Simulation summary

Compound; Theory; Remark; Result
Pmmn Cu₃Al (001) on a P4/mmm Ca₃BN₃ (110) substrate; r²SCAN+rVV10 with HSE06 band edges; this method failed a lab check: a barrier's change between two metals on one substrate; "Schottky barrier height for electrons 0.49 eV; Schottky barrier height for holes 0.80 eV"
Zn (0001) in contact with CaSnO₃ (001) (orthorhombic perovskite structure); r²SCAN+rVV10 with HSE06 band edges; -; Schottky barrier height for electrons 0.71 eV